Sc4ZrNi5 [P4/mmm] | DFT-r2SCAN | mean Bader basin volume (Sc) 11.0 Å³ | mean Bader basin volume (Zr) 13.9 Å³ | mean Bader basin volume (Ni) 20.1 Å³